Simulation summary

| Compound | Space group | Case | Method | Remark | E_f [eV] |
|---|---|---|---|---|---|
| Ca3Mg4 | P63/m | neutral interstitial calcium, magnesium-rich, 28 atoms/cell | PBEsol | - | 1.19 |
| LiTl2FeF6 | Fm-3m | neutral fluorine vacancy, 40-atom cell, chemical potentials of the pure elements | r²SCAN | doubtful: the run may have ended in a false, metastable or unconverged electronic or spin state | 4.31 |
| MoCrPt14 | P4/mmm | neutral platinum vacancy (site 2 of 5), 32-atom cell, chemical potentials of the pure elements | r²SCAN | - | 0.92 |
| NiAu2In | P4/mmm | neutral indium-on-nickel antisite defect, 32-atom cell, chemical potentials of the pure elements | optPBE-vdW | doubtful: it includes the strain energy of another functional's geometry | 1.14 |
| Y5IrZn4 | P4/mmm | neutral Ir-on-Zn antisite (14-fold site), 40-atom cell, from the pure elements | r2SCAN+SOC | doubtful: it includes the strain energy of another functional's geometry | -1.10 |
| BaGa2B2O7 | Cmcm | neutral gallium vacancy, 24-atom cell, chemical potentials of the pure elements | PET-OMat-S (machine-learned potential) | - | 9.47 |
| Ca2Y3S6 | C2/m | neutral xenon interstitial, 33-atom cell, chemical potentials of the pure elements | HSE06 | doubtful: it includes the strain energy of another functional's geometry | 3.81 |
| AgGa2Al5 | C2/m | neutral silver-on-aluminum antisite defect (site 4 of 4), 32-atom cell, chemical potentials of the pure elements | PET-OMAD-S (machine-learned potential) | - | -0.15 |
| defect stannite ZnGa2Se4 | - | neutral interstitial gallium, 35-atom cell, chemical potentials of the pure elements | HSE06 | doubtful: it includes the strain energy of another functional's geometry | 2.99 |
| Y2Sc2O | P4/mmm | neutral scandium vacancy (14-fold site), 30-atom cell, chemical potentials of the pure elements | r²SCAN | - | 2.84 |
| SrAu4Sb | F-43m | neutral boron interstitial, 24-atom cell, chemical potentials of the pure elements | PBEsol | - | 1.39 |
| BaCa3Pd | Pm-3m | neutral calcium-on-barium antisite defect, 35-atom cell, chemical potentials of the pure elements | PBEsol | - | -0.01 |
| RuTlTeO6 | P312 | neutral interstitial oxygen, 27-atom cell, chemical potentials of the pure elements | HSE06 | doubtful: it includes the strain energy of another functional's geometry | 2.85 |
| Cd4HgS3Te2 | Cm | neutral sulfur vacancy (site 1 of 3), 30-atom cell, chemical potentials of the pure elements | PET-OMat-S (machine-learned potential) | - | 2.58 |
| WPt | Amm2 | neutral platinum-on-tungsten antisite defect (next to 8 Pt and 4 W), platinum-rich, 36 atoms/cell | HSE06 | doubtful: it includes the strain energy of another functional's geometry | 0.35 |
| BaMg2As2 | I4/mmm | neutral arsenic vacancy, 45-atom cell, chemical potentials of the pure elements | PBEsol | - | 2.80 |
| Mg3La4Zn | P4/mmm | neutral Mg vacancy (8-fold site), 32-atom cell, from the pure elements | LDA | doubtful: it includes the strain energy of another functional's geometry | 1.51 |
| In3Ga2AlSb6 | P2 | neutral indium vacancy (site 1 of 2), 24-atom cell, chemical potentials of the pure elements | r²SCAN | - | 2.66 |
| In3GaAl4N8 | P-4 | neutral nitrogen vacancy (next to 2 Al, 1 Ga and 1 In), 32-atom cell, chemical potentials of the pure elements | PBEsol | - | 3.62 |
| FePtPdCu | I-4m2 | neutral copper-on-iron antisite defect, 32-atom cell, chemical potentials of the pure elements | PBEsol | - | 0.18 |
| Zn7Se6Te | Imm2 | neutral Zn vacancy (site 3 of 4), 28-atom cell, from the pure elements | r²SCAN | - | 2.87 |
| Sr4Zn3Si | Pmm2 | neutral zinc vacancy (site 2 of 3), 32-atom cell, chemical potentials of the pure elements | HSE06 | doubtful: it includes the strain energy of another functional's geometry | 1.02 |
| Ca3Pt2Ge3 | P21/m | neutral germanium vacancy (9-fold site), 32-atom cell, chemical potentials of the pure elements | r2SCAN+SOC | doubtful: it includes the strain energy of another functional's geometry | 1.94 |
| SrBi2Al2O7 | R32 | neutral oxygen vacancy (2-fold site), 48-atom cell, chemical potentials of the pure elements | LDA | doubtful: it includes the strain energy of another functional's geometry | 6.26 |
| ZrWMo2S8 | P3m1 | neutral S vacancy (site 8 of 8), 36-atom cell, from the pure elements | r2SCAN+rVV10 | - | 2.69 |
| Sc3SiC | Pm-3m | neutral oxygen interstitial, 40-atom cell, chemical potentials of the pure elements | r²SCAN | - | -4.41 |
| Mo9NiSi6 | C2 | neutral nickel-on-molybdenum antisite defect (6-fold site), 32-atom cell, chemical potentials of the pure elements | HSE06 | doubtful: it includes the strain energy of another functional's geometry | -0.83 |
| VRuFePt | Pmmm | neutral iron-on-ruthenium antisite defect, 32-atom cell, chemical potentials of the pure elements | r²SCAN | doubtful | -0.04 |
| LaIrAs2 | R-3m | neutral arsenic-on-iridium antisite defect, 32-atom cell, chemical potentials of the pure elements | r²SCAN | - | 2.87 |
| ZrPd14Bi | P4/mmm | neutral Pd vacancy (site 2 of 5), 32-atom cell, from the pure elements | SOGGA | doubtful: it includes the strain energy of another functional's geometry | 1.52 |
| Ba2Cd2As3 | C2/m | neutral arsenic vacancy (8-fold site), 42-atom cell, chemical potentials of the pure elements | HSE06 | doubtful: it includes the strain energy of another functional's geometry | 1.92 |
| PtSeTe | P3m1 | neutral tellurium vacancy (site 4 of 4), 36-atom cell, chemical potentials of the pure elements | PET-OMat-S (machine-learned potential) | doubtful: it includes the strain energy of another functional's geometry | 1.30 |